Simulation summary

A Cl atom (in Cl3Si; bonded to Si; one of 3 alike) of reacted SiHCl3 (split into Cl3Si (on O) and H (on Si)) on SiO₂ (amorphous, dried, strained and exposed Si, free OH: 1.4/nm²) (adsorption density 0.69 nm⁻²) was studied in r2SCAN on r2SCAN+rVV10 geometries (remark: one small patch, and a learned potential made the glass; the surface is metastable, as it has a lower form; other products may be lower), where its ground-state Bader charge of Cl equals -0.73 e, its net Bader charge of the core-ionized chlorine atom, core-hole charge included equals 0.05 e, its change in adsorbate Bader electron population from the ground state to the core-hole state (overestimates electron transfer) equals 0.08 and its highest minus lowest initial-state Cl 2p3/2 core-level shift (CLS) among like atoms equals 0.07 eV.